Calculated properties

crystal & space group & theory & remark & magnetic moment [μB/atom] \\
\hline
RbKCu2F6 & P4/nbm & DFT-r2SCAN & - & 0.00 \\
YCo$_2$Ru$_2$B$_4$ & Pmmn & DFT-r2SCAN & - & 0.10 \\
KSrRu2O6 & I4/mmm & DFT-r2SCAN & the magnetic order is undecided & 0.50 \\
LaIr$_2$BeB & Fdd2 & DFT-PBE & - & 0.00 \\